Computed values

DFT-r2SCAN predicts that Na2CdIrO4 (P2/m) has a highest magnetic moment on any atom of 0.44 μ_B, a magnetization of 0.12 T and an E(lowest non-FM order) − E(FM) of 71 meV per magnetic atom. r2SCAN+U predicts that Ti2ThRaO6 (P21, #4) has a highest magnetic moment on any atom of 0.68 μ_B, a magnetization of 0.18 T and an E(lowest non-FM order) − E(FM) of 1 meV per magnetic atom. DFT-PBEsol gives InZrCo2 (Fm-3m, #225) a highest magnetic moment on any atom of 0.62 μ_B, a magnetization of 0.20 T, a modulus of the electron spin polarization P(EF) of 85 % and an E(lowest non-FM order) − E(FM) of 6 meV per magnetic atom. DFT-r2SCAN gives PaPtSi (P63/mmc) a highest magnetic moment on any atom of 0.24 μ_B, a magnetization of 0.00 T, a modulus of the electron spin polarization P(EF) of 0.0 % and an E(lowest non-FM order) − E(FM) of -2 meV per magnetic atom.